DFT results

The recoil ejection of HfCl3 from the surface of initially bare amorphous HfO$_{2}$, with O replaced by 2 Cl at 5.0 per nm² (single trajectory, 2.429 eV kick to the whole HfCl$_{3}$ group along the outward normal (1 Hf-O and 2 Hf-Cl surface bonds, Hf 1.94 Å below the topmost atom), 1.19 nm² cell at 0 K, fragment taken as the kicked atoms with the ligands they carried, less any lost on the way) was studied in r2SCAN molecular dynamics (remark: may be off, as the trajectory didn't conserve energy well; a learned potential made the glass), where its inward force on the departing fragment at 41.04 fs equals 1.60 eV/Å, its inward force on the departing fragment at 92.04 fs equals 0.82 eV/Å, its inward force on the departing fragment at 152.04 fs equals 1.23 eV/Å, its inward force on the departing fragment at 239.04 fs equals -0.65 eV/Å, its inward force on the departing fragment at 356.03 fs equals -0.06 eV/Å and its inward force on the departing fragment at 500.03 fs equals -0.24 eV/Å.